DD-RSH-CAM gives C2ClNO in P-1 (at 3 GPa) a calculated energy band gap of 6.67 eV.
DFT-PBEsol predicts that SnSi8C in #160 has a formation energy from the elements of 0.28 eV per atom.
Experimentally, unstrained Fe3Al (Fm-3m) has an ordered moment of 1.46 μB (for Fe, Fe II site, average). r²SCAN+SOC gives D03-ordered triiron aluminide (-1% biaxial strain in the (001) plane) a density of electronic states g(E) within roughly 0.2 eV on either side of the Fermi level of 0.800 states/eV per atom, a highest spin moment of any atom of 2.631 μB and a maximum absolute m_orb over all atomic sites of 0.084 μB.
PET-MAD-S 1.6 (machine-learned potential) predicts that NbTi5C6 in #164 (+1.5% uniaxial strain along [0001]) has a lowest zone-centre optic mode frequency (negative when imaginary) of 104.6 cm^-1.